Calculated properties

Formula  Case  Theory  Remark  Thermochemical threshold at 0 K [eV]
reaction MnOBr(g) + e⁻ → MnBr⁺(g) + O(g) + 2e⁻  -  CCSD(T)//ωB97X-D3(BJ)  not checked against measurements  11.74
gas-phase EI fragmentation pathway VOBr₂ + e⁻ → VOBr + Br⁺ + 2e⁻  -  ωB97M-V//ωB97X-D3(BJ)  not checked against measurements; unsure, as CCSD(T) disagrees  14.84
electron-impact ion-pair formation from gas-phase WF₃Cl₂ giving WF₃Cl⁺ and Cl⁻  -  r2SCAN-D4//ωB97X-D3(BJ)  not checked against measurements  8.35
gas-phase dissociative ionization e⁻ + ZnMe(dmae) → Zn(dmae) + CH3⁺ + 2 e⁻  dmae: 2-dimethylaminoethoxo  B2GP-PLYP-D3(BJ)//ωB97X-D3(BJ)  not checked against measurements  12.90
gas-phase dissociative electron attachment e⁻ + Ta(NEt)Br3 → TaBr3 + NEt⁻  -  B2GP-PLYP-D3(BJ)//ωB97X-D3(BJ)  not checked against measurements; a ground state's spin is unsure  6.49
gas-phase dissociative ionization e⁻ + Hthd → (CH3)3CCCHC(O)C(CH3)3⁺ + OH + 2 e⁻  parent molecule: 2,2,6,6-tetramethyl-3,5-heptanedione (enol)  r2SCAN-D4//ωB97X-D3(BJ)  -  11.87
gas-phase dissociative ionization e⁻ + InMeBr2 → InMeBr⁺ + Br + 2 e⁻  -  B2GP-PLYP-D3(BJ)//ωB97X-D3(BJ)  not checked against measurements  10.21
the gas-phase dissociative electron attachment e⁻ + TaClBr3 → TaBr3 + Cl⁻  -  ωB97M-V//ωB97X-D3(BJ)  not checked against measurements; a ground state's spin is unsure  0.88
electron-impact ion-pair formation from gas-phase CH₂ClI giving CHClI⁺ and H⁻  -  B2GP-PLYP-D3(BJ)//ωB97X-D3(BJ)  not checked against measurements  11.42
the gas-phase dissociative ionization e⁻ + Ir(acac)(CO)2 → Ir(CO)2 + acac⁺ (rearranged) + 2 e⁻  acac: acetylacetonato  PBE0-D3(BJ)//ωB97X-D3(BJ)  not checked against measurements  12.89
gas-phase DEA channel CF₃CH=CF₂ + e⁻ → CF₃CHCF⁻ + F  parent molecule: 1,1,3,3,3-pentafluoropropene  ωB97M-V//ωB97X-D3(BJ)  not checked against measurements  3.08
the gas-phase dissociative ionization e⁻ + GaH3(CO) → GaH3⁺ (as loosely held pieces) + CO + 2 e⁻  -  B2GP-PLYP-D3(BJ)//ωB97X-D3(BJ)  not checked against measurements  10.45
dissociative electron capture by gaseous TiOBr to give TiO + Br⁻  -  B2GP-PLYP-D3(BJ)//ωB97X-D3(BJ)  not checked against measurements  0.77
reaction Rh(N₂)(g) + e⁻ → Rh⁻(g) + N₂⁺(g) + e⁻  -  r2SCAN-D4//ωB97X-D3(BJ)  not checked against measurements; an atom's spin-orbit lowering may be too small  15.58
gas-phase dissociative ionization e⁻ + c-Si5H10 → H9Si5⁺ (SMILES [SiH]1[SiH2][SiH2][SiH2][SiH2]1) + H + 2 e⁻  parent molecule: cyclopentasilane  B2GP-PLYP-D3(BJ)//ωB97X-D3(BJ)  not checked against measurements  10.26
gas-phase dissociative electron attachment e⁻ + GaCpCl2 → GaCpCl⁻ (rearranged) + Cl  -  r2SCAN-D4//ωB97X-D3(BJ)  not checked against measurements  1.41